DFT results

Formula, System, Method, Remark, Result
reaction Ir(C2H4)2(acac)* → Ir(C2H4)2* + acac* on Ir(111) precovered with 5.0 C2H5 per nm², "1.61 nm² cell, acac: acetylacetonate", rev-vdW-DF2, "this method missed its lab check on clean surfaces' barriers; the barrier may be too high, as the path starts above the reactants' lowest state; DFT didn't follow the whole path", transition-state energy relative to the adsorbed reactant 2.82 eV; transition-state energy referenced to the vapor-phase reactant 2.04 eV
the reaction Rh(CF3C(O)CC(CF3)O)(CO)2* → Rh(CO)2* + CF3C(O)CC(CF3)O* on Rh(111), -, RPBE//rev-vdW-DF2, "the saddle has no imaginary mode on a rigid slab; the barrier may be far too high, as the path may not begin at the reactant's lowest pose", transition-state energy relative to the adsorbed reactant 0.12 eV
BH₂OC(CH₃)(CHC(CH₃)(O))* → acac* + BH₂* on Ru(0001), acac: acetylacetonate, rev-vdW-DF2, "this method missed its lab check; a lower, chelated state may have been missed", transition-state energy relative to the adsorbed reactant 1.01 eV
reaction AlH₃(N(CH₃)₃)* → AlH₃* + N(CH₃)₃* on Mo(110) precovered with 14.3 Al per nm², periodic surface cell of 1.12 square nanometres, rev-vdW-DF2, this method missed its lab check on clean surfaces' barriers, transition-state energy relative to the adsorbed reactant 0.67 eV; transition-state energy referenced to the vapor-phase reactant -1.03 eV
reaction Co(tmeda)Cl2* → CoCl2* + tmeda* on Si-terminated CoSi2(111), tmeda: tetramethylethylenediamine, r²SCAN+rVV10//rev-vdW-DF2, the same calculation in rev-vdW-DF2 missed its lab check, transition-state energy relative to the adsorbed reactant 0.88 eV; transition-state energy referenced to the vapor-phase reactant -1.41 eV
"SiH₂N(CH₃)₂(ads) → N(CH₃)₂(ads) + SiH₂(ads) on NiSi(010) (Ni–Si termination, axis order b < a < c)", -, rev-vdW-DF2, this method missed its lab check, transition-state energy relative to the adsorbed reactant 0.21 eV
the reaction AlH(CH3)2* → AlH(CH3)* + CH3* on Al-terminated θ-CuAl2(001) precovered with 9.6 Cl per nm², 1.46 nm² cell, RPBE//rev-vdW-DF2, "the surface itself rearranges; the layer rearranges into a higher form than its reference, and a lower one may exist; the layer has a lower arrangement that the search missed; the barrier may be too high, as the path starts above the reactants' lowest state; may include a further rebuilding of the surface", transition-state energy relative to the adsorbed reactant 1.36 eV
Al(N(CH₃)₂)F* → AlF* + N(CH₃)₂* on the Al/Ru-terminated RuAl(110) surface, -, rev-vdW-DF2, this method missed its lab check, transition-state energy relative to the adsorbed reactant 0.45 eV
the reaction CH2CHCH* → CHCHCH* + H* on Si/Ti-terminated C54-TiSi2(131) (axes a < b < c), -, rev-vdW-DF2, this method missed its lab check, transition-state energy relative to the adsorbed reactant 0.68 eV
bromine loss from adsorbed SiBr₂ (SiBr₂* → SiBr* + Br*) on the Mo/Si-terminated (110) slab of tetragonal MoSi₂, -, RPBE//rev-vdW-DF2, -, transition-state energy relative to the adsorbed reactant 0.40 eV; transition-state energy referenced to the vapor-phase reactant -1.56 eV